{"formula": "CuAl2", "sg": "I4/mcm", "case": "Ir randomly substituted for Cu, 2.9 per 100 lattice sites, or 9% of the Cu sites", "xc": "DFT-PBEsol", "root mean square deviation (RMSD) of atomic positions from the lattice sites [Å]": 0.05, "largest principal strain against the perfect crystal at equal volume, in any cell, uncertain by up to 2 points [%]": 0.6}
{"formula": "Ni3Al", "sg": "Pm-3m", "case": "anti-site disordering, long-range order parameter 0.49, where 1 is ordered and 0 random, begun with parallel moments", "xc": "DFT-PBEsol", "root mean square deviation (RMSD) of atomic positions from the lattice sites [Å]": 0.10, "largest principal strain against the perfect crystal at equal volume, in any cell, uncertain by up to 2 points [%]": 1.5}
{"formula": "TiSi2", "sg": "Fddd", "case": "Ag randomly substituted for Ti, 11.9 per 100 lattice sites, or 36% of the Ti sites", "xc": "DFT-PBEsol", "root mean square deviation (RMSD) of atomic positions from the lattice sites [Å]": 0.22, "largest principal strain against the perfect crystal at equal volume, in any cell, uncertain by up to 2 points [%]": 1.8}
{"formula": "ZrN", "sg": "Fm-3m", "case": "Cu randomly substituted for Zr, 12.0 per 100 lattice sites, or 24% of the Zr sites", "xc": "DFT-PBEsol", "remark": "the lattice partly rebuilt itself on relaxing; not fully relaxed", "root mean square deviation (RMSD) of atomic positions from the lattice sites [Å]": 0.43, "largest principal strain against the perfect crystal at equal volume, in any cell, uncertain by up to 2 points [%]": 0.6}